Calculated properties

Sn3S4Te2 (P3m1) | HSE06+D3(BJ) (remark: doubtful: it includes the strain energy of another functional's geometry) | enthalpy of formation: -0.36 eV atom⁻¹
Mo2WS6 (P-6m2) | r2SCAN+D3(BJ) | enthalpy of formation: -1.02 eV atom⁻¹
SnCo2Ce2GeH2 (P4mm) | r2SCAN | enthalpy of formation: -0.50 eV atom⁻¹
SnZn3S4 (Pm-3m) | PET-MAD-S 1.6 (machine-learned potential) | enthalpy of formation: -0.56 eV atom⁻¹